Gd₁₅YCu₁₆O₄₈ (R3, No. 146) / HSE06 / mean atomic volume: 10.8 A^3/atom
RbNb₃O₆(TeO₃)₂ (Pbcm, No. 57) / HSE06 / computed smallest direct gap: 3.94 eV / bandgap calculated with spin–orbit coupling (SOC): 3.85 eV